DFT results

An ordered monolayer of the amine C12H27N (R-NH2 → RNH2*, R = dodecyl) on bare tetragonal SrTiO3(001), TiO2-ended was studied in r2SCAN+rVV10 on rev-vdW-DF2 geometries (remark: this kind of calculation missed its lab check), where its most favorable packing density by energy per molecule (3.3 or 4.95) equals 3.30 molecules/nm².
An ordered monolayer of the silanetriol C8H20O3Si (O-H* + R-Si(OH)3 → O-Si(OH)2R* + H2O, R = octyl) on monoclinic ZrO2(-111) hydroxylated to 4.5 bridging OH nm⁻² was studied in r2SCAN+rVV10 on rev-vdW-DF2 geometries (remark: this kind of calculation missed its lab check; the silanes aren't cross-linked; at one density or more, includes a rearrangement of the surface; at one density or more, protons moved, so the layer isn't quite the equation's product), where its most favorable packing density by energy per molecule (2.25 or 4.51) equals 2.25 molecules/nm².
An ordered monolayer of the carboxylic acid C13H26O2 (R-COOH → RCOO* + ½ H2, R = dodecyl) on bare WC(0001), ending in W was studied in r2SCAN+rVV10 on rev-vdW-DF2 geometries (remark: this kind of calculation missed its lab check; at one density or more, a carboxylate has bent over, and binds through its carbon too), where its molecular areal density of lowest energy per molecule (candidates 3.9, 4.55 and 5.47) equals 5.47 molecules/nm².
An ordered monolayer of the carboxylic acid C11H5F17O2 (R-COOH → RCOO* + H*, R = 1H,1H,2H,2H-perfluorodecyl, H* on a surface anion) on bare rutile GeO2(110) was studied in rev-vdW-DF2 (remark: this kind of calculation missed its lab check; sensitive to the slab's thickness), where its molecular areal density of lowest energy per molecule (candidates 2.24, 2.8 and 3.74) equals 2.24 molecules/nm².
Within BEEF-vdW on rev-vdW-DF2 geometries, an ordered monolayer of the alcohol C18H38O (R-OH → RO* + H*, R = octadecyl, H* on a surface anion) on bare rutile SnO2(110) (remark: this kind of calculation missed its lab check; sensitive to the slab's thickness; at one density or more, protons moved, so the layer isn't quite the equation's product) is found to have a molecular areal density of lowest energy per molecule (candidates 2.33, 3.11 and 4.66) of 2.33 molecules/nm².
An ordered monolayer of the carboxylic acid C12H25NO2 (R-COOH → RCOO* + ½ H2, R = 11-aminoundecyl) on (110) face of bare tungsten was studied in optB88-vdW on rev-vdW-DF2 geometries (remark: this kind of calculation missed its lab check; at one density or more, a carboxylate has bent over, and binds through its carbon too), where its molecular areal density of lowest energy per molecule (candidates 3.54, 4.04 and 4.72) equals 3.54 molecules/nm².
An ordered monolayer of the amine C8H19N (R-NH2 → RNH2*, R = octyl) on bare (110) surface of RuO2 was studied in optB88-vdW on rev-vdW-DF2 geometries (remark: this kind of calculation missed its lab check; r2SCAN+rVV10's magnetism here may be an artefact; at one density or more, without spin, though the layer may be magnetic), where its molecular areal density of lowest energy per molecule (candidates 2.55, 3.4 and 5.1) equals 2.55 molecules/nm².
Within r2SCAN+rVV10 on rev-vdW-DF2 geometries, an ordered monolayer of the phosphonic acid C4H11O3P (R-PO(OH)2 → RPO3H* + ½ H2, R = butyl) on bare (100) surface of TiC (remark: this kind of calculation missed its lab check) is found to have a molecular areal density of lowest energy per molecule (candidates 3.06, 3.57 and 4.29) of 3.57 molecules/nm².